Calculations on WCl5 adsorbed on Ir(111), with a quarter layer of O in fcc hollows (2×2) (coverage 0.98 per nm², intact) with r²SCAN+rVV10 (remark: a bond of the surface opens) yield a d_min(Cl_ads-Ir_surf) of 2.39 Å, a d_min(W_ads-O_surf) of 1.76 Å and a largest-magnitude change in W-Cl bond length on adsorption (signed) of 0.283 Å.